Computed values

low-density a-InGaZnO₄ (ρ = 5.53 g/cm³), H atom (of a hydroxyl; nearest O at 0.966 and 2.43 Å; its O has Zn at 1.96 Å (which has 4 O), Zn at 2.10 Å (4 O), Zn at 2.20 Å (5 O)) at interstitial H (charge -1; as a hydroxyl; nearest metals Zn at 2.5 Å, Zn at 2.5 Å, Zn at 2.7 Å, Zn at 3.2 Å and Zn at 3.6 Å) by HSE06 on r2SCAN geometries (remark: such values missed their lab check, which had only other elements; a learned potential made the glass; it may ionize in a larger cell; metals trap two of the electrons, and in HSE06 such forms are almost never as stable as charge +1; includes a lasting rearrangement of the glass) -> NQCC C_Q for ²H 0.306 MHz, quadrupolar asymmetry 0.01